Calculated properties

According to r2SCAN meta-GGA, the Sn_Hf defect in o-HfO2 [No. 29] (remark: this charge state isn't settled) has a QTAIM charge of the Sn atom with the defect in the +2 charge state of 2.57 e.